DFT results

RhBr2Cl (space group Fddd) / r2SCAN+rVV10 / mean Bader charge on rhodium atoms 0.81 e / mean Bader charge on bromine atoms -0.21 e / mean Bader charge on chlorine atoms -0.38 e
Ba5Co5O13F (space group Cc) / r2SCAN+U / mean Bader charge on barium atoms 1.62 e / mean Bader charge on cobalt atoms 1.65 e / mean Bader charge on oxygen atoms -1.19 e / mean Bader charge on fluorine atoms -0.87 e
MgCd4Se5 (space group I-4) / r2SCAN+rVV10 / mean Bader charge on magnesium atoms 1.65 e / mean Bader charge on cadmium atoms 0.81 e / mean Bader charge on selenium atoms -0.98 e
Gd3Tl5 (space group Cmcm) / DFT-r2SCAN / mean Bader charge on gadolinium atoms 1.42 e / mean Bader charge on thallium atoms -0.85 e
C16H12Cl2O4 (space group P-1) / r2SCAN+rVV10 / mean Bader charge on carbon atoms 0.26 e / mean Bader charge on hydrogen atoms 0.09 e / mean Bader charge on oxygen atoms -1.19 e / mean Bader charge on chlorine atoms -0.23 e
Sr2PdAlO6 (space group I4/m) / DFT-r2SCAN / mean Bader charge on strontium atoms 1.63 e / mean Bader charge on palladium atoms 1.63 e / mean Bader charge on aluminum atoms 2.60 e / mean Bader charge on oxygen atoms -1.25 e
La5AgAl4 (space group P4/mmm) / DFT-r2SCAN / mean Bader charge on lanthanum atoms 1.12 e / mean Bader charge on silver atoms -1.11 e / mean Bader charge on aluminum atoms -1.12 e
LaMnPt2 (space group R-3m) / DFT-r2SCAN / mean Bader charge on lanthanum atoms 1.66 e / mean Bader charge on manganese atoms 0.85 e / mean Bader charge on platinum atoms -1.26 e
La2Cu2Zn (space group C2/c) / DFT-r2SCAN / mean Bader charge on lanthanum atoms 1.17 e / mean Bader charge on copper atoms -0.83 e / mean Bader charge on zinc atoms -0.68 e
Y3RhPd2 (space group P4/mmm) / DFT-r2SCAN / mean Bader charge on yttrium atoms 1.64 e / mean Bader charge on rhodium atoms -1.75 e / mean Bader charge on palladium atoms -1.58 e
Cs2Bi2Ga2O7 (space group P-3m1) / DFT-r2SCAN / mean Bader charge on cesium atoms 0.87 e / mean Bader charge on bismuth atoms 1.72 e / mean Bader charge on gallium atoms 1.94 e / mean Bader charge on oxygen atoms -1.29 e
Bi3O4F (space group R-3m) / DFT-r2SCAN / mean Bader charge on bismuth atoms 1.97 e / mean Bader charge on oxygen atoms -1.26 e / mean Bader charge on fluorine atoms -0.85 e
CoSeS (space group P2_13) / DFT-r2SCAN / mean Bader charge on cobalt atoms 0.65 e / mean Bader charge on selenium atoms -0.14 e / mean Bader charge on sulfur atoms -0.52 e
VFe3As4 (space group Pm) / DFT-r2SCAN / mean Bader charge on vanadium atoms 1.12 e / mean Bader charge on iron atoms 0.49 e / mean Bader charge on arsenic atoms -0.65 e
BaIr5Si3 (space group Cmcm) / DFT-r2SCAN / mean Bader charge on barium atoms 1.31 e / mean Bader charge on iridium atoms -0.93 e / mean Bader charge on silicon atoms 1.12 e
HfTi2Ni2Pd2As4 (space group Pm) / DFT-r2SCAN / mean Bader charge on hafnium atoms 1.74 e / mean Bader charge on titanium atoms 1.44 e / mean Bader charge on nickel atoms -0.14 e / mean Bader charge on palladium atoms -0.46 e / mean Bader charge on arsenic atoms -0.85 e
BaRhIn6 (space group P4/mmm) / DFT-r2SCAN / mean Bader charge on barium atoms 1.21 e / mean Bader charge on rhodium atoms -0.97 e / mean Bader charge on indium atoms -0.04 e
GeSbCl (space group P2/m) / r2SCAN+rVV10 / mean Bader charge on germanium atoms 0.38 e / mean Bader charge on antimony atoms 0.21 e / mean Bader charge on chlorine atoms -0.59 e
H3O2 (space group C2/c) / r2SCAN+rVV10 / mean Bader charge on hydrogen atoms 0.65 e / mean Bader charge on oxygen atoms -0.97 e
YRh3 (space group R-3m) / DFT-r2SCAN / mean Bader charge on yttrium atoms 1.74 e / mean Bader charge on rhodium atoms -0.58 e
Mg3Rh2ZnIn3 (space group P-62m) / DFT-r2SCAN / mean Bader charge on magnesium atoms 1.57 e / mean Bader charge on rhodium atoms -1.66 e / mean Bader charge on zinc atoms -0.58 e / mean Bader charge on indium atoms -0.28 e
CaAl4O7 (space group Pmn2_1) / DFT-r2SCAN / mean Bader charge on calcium atoms 1.68 e / mean Bader charge on aluminum atoms 2.56 e / mean Bader charge on oxygen atoms -1.70 e
BaAgSn (space group P6_3/mmc) / DFT-r2SCAN / mean Bader charge on barium atoms 1.30 e / mean Bader charge on silver atoms -0.60 e / mean Bader charge on tin atoms -0.70 e
TiVB4 (space group P6/mmm) / DFT-r2SCAN / mean Bader charge on titanium atoms 1.51 e / mean Bader charge on vanadium atoms 1.33 e / mean Bader charge on boron atoms -0.71 e
TiCoIrGe (space group I-4m2) / DFT-r2SCAN / mean Bader charge on titanium atoms 1.47 e / mean Bader charge on cobalt atoms -0.18 e / mean Bader charge on iridium atoms -1.32 e / mean Bader charge on germanium atoms 0.03 e
FeAl3 (space group Cmcm) / DFT-r2SCAN / mean Bader charge on iron atoms -3.53 e / mean Bader charge on aluminum atoms 1.18 e
C6H7ClN2O2 (space group P-1) / r2SCAN+rVV10 / mean Bader charge on carbon atoms 0.57 e / mean Bader charge on hydrogen atoms 0.36 e / mean Bader charge on oxygen atoms -1.23 e / mean Bader charge on nitrogen atoms -1.35 e / mean Bader charge on chlorine atoms -0.75 e
RbK2CdF5 (space group Immm) / DFT-r2SCAN / mean Bader charge on rubidium atoms 0.91 e / mean Bader charge on potassium atoms 0.88 e / mean Bader charge on cadmium atoms 1.46 e / mean Bader charge on fluorine atoms -0.83 e
BaRh2F12 (space group P-1) / r2SCAN+rVV10 / mean Bader charge on barium atoms 1.79 e / mean Bader charge on rhodium atoms 2.27 e / mean Bader charge on fluorine atoms -0.53 e
Li2V6O13 (space group C2/m) / r2SCAN+U / mean Bader charge on lithium atoms 0.92 e / mean Bader charge on vanadium atoms 2.17 e / mean Bader charge on oxygen atoms -1.14 e
Y3MgAg3In2 (space group Amm2) / DFT-r2SCAN / mean Bader charge on yttrium atoms 1.63 e / mean Bader charge on magnesium atoms 1.35 e / mean Bader charge on silver atoms -1.71 e / mean Bader charge on indium atoms -0.56 e
LaRhSi2 (space group R-3m) / DFT-r2SCAN / mean Bader charge on lanthanum atoms 1.48 e / mean Bader charge on rhodium atoms -1.34 e / mean Bader charge on silicon atoms -0.07 e